Computed values

DFT (r2SCAN) predicts that the Pd_Ir defect in La₂IrGe₃ in No. 69 (1 in 4) has a near-Fermi-level density of states (DOS, window half-width ≈ 0.4 eV) of 0.403 states/eV per atom.
DFT (r2SCAN) predicts that the (100) surface of CaCo₂As₂ in No. 129 (8.1 Å film) (remark: doubtful) has a work function of 3.96 eV.
DFT (PBEsol) predicts that the (110) surface of TiCoNiZn in No. 216 (4.1 Å film) has a work function of 4.32 eV.
r²SCAN+D3(BJ)-ATM gives the (100) surface of Ti₂Pd₂Ag in No. 127 (11.1 Å film) a surface formation energy of 2.20 J/m2.
r²SCAN+D3(BJ)-ATM predicts that CdZn₄S₃Te₂ in No. 44 has a mean atomic volume of 23.8 Å³ per atom.
rVV10 predicts that the Br_I defect (next to 1 Ca and 2 Sr) in ordered Sr₀.₅Ca₀.₅I₂ in No. 10 (1 in 16) has a substitutional energy of -0.48 eV.
DFT (PBEsol) gives Mg₄Cd₆SeS₃Te₆ in No. 5 an electron effective mass m* of 0.13 m0.
PBEsol+D3(BJ) predicts that LaGe₃ in No. 166 has a formation energy per atom of -0.64 eV atom⁻¹.
hybrid DFT (HSE06) gives Mn₅Fe₂ in No. 15 a computed energy band gap of 0.00 eV.
r²SCAN+D3(BJ)-ATM+SOC predicts that the (101) surface of ZrTa2Si2 in P4/mbm (9.3 Å film) (remark: doubtful: it includes the strain energy of another functional's geometry) has a surface formation energy of 2.95 J/m2.
r²SCAN+D4 gives the Bi_Te defect in Cd₂HgSe₂Te in No. 44 (1 in 5) a computed HOMO-LUMO gap of 0.000 eV.
DFT (r2SCAN) predicts that Al₃B₂As₅ in No. 160 has a mean atomic volume of 19.3 Å³ per atom.
DFT (r2SCAN) gives the (110) surface of Zr₃FeN in No. 63 (9.3 Å film) a work function of 3.04 eV.
DFT (PBEsol) predicts that the Ru_Ir defect (site 1 of 2) in Sc₄Ir₃Ni in No. 139 (1 in 12) has a substitutional energy of 0.84 eV.
DFT (r2SCAN) gives Ta2TiNb3Pt2 in C2 a near-Fermi-level density of states (DOS, window half-width ≈ 0.4 eV) of 0.803 states/eV per atom and a ΔH_mix relative to Ta₃Nb₃Pt₂ (R32) and Ti₃Nb₃Pt₂ (R32) of -10.74 meV/atom.
r²SCAN+SOC predicts that the Pt_Au defect (5-fold site) in La₂PdAu₃Ge₄ in No. 99 (1 in 12) has a near-Fermi-level density of states (DOS, window half-width ≈ 0.4 eV) of 0.366 states/eV per atom.
hybrid DFT (HSE06) predicts that Ag₆Cu₃AlIn₂ in No. 12 has a near-Fermi-level density of states (DOS, window half-width ≈ 0.4 eV) of 0.250 states/eV per atom.
hybrid DFT (HSE06) gives Na2Li2CaBi2 in R-3m a computed widest DOS gap near the Fermi level EF of 0.904 eV and a computed HOMO-LUMO gap of 0.904 eV.
DFT (PBEsol) predicts that the (100) surface of BaPt₂Zn₂ in No. 139 (8.6 Å film) has a work function of 3.52 eV.
PBEsol+DMFT predicts that the Ti_Cu defect in wurtzite-stannite MgCu₂SiS₄ (1 in 8) has a max. long-lived d moment (PM state) of 2.654 μB and a largest unscreened (instantaneous) d-shell local moment of 2.787 μB.
DFT (r2SCAN) gives Ca₂Zn₂CuAl in No. 63 an average distance between Cu and its 12 nearest neighbours of 2.968 Å.
DFT (r2SCAN) gives the Al_Nb defect in C15 NbCr₂ in No. 227 (1 in 8) a near-Fermi-level density of states (DOS, window half-width ≈ 0.4 eV) of 0.795 states/eV per atom.
PET-MAD-S 1.6 (machine-learned potential) predicts that Mg2Y3 in P4/mmm has a softest optical mode frequency at q = 0 (negative if unstable) of 52.23 1/cm.
DFT (r2SCAN) predicts that a neutral Cu interstitial in Ge5Si9C2 in Pmm2 (32-atom cell) has a maximum atomic displacement in the host lattice of 0.163 Å.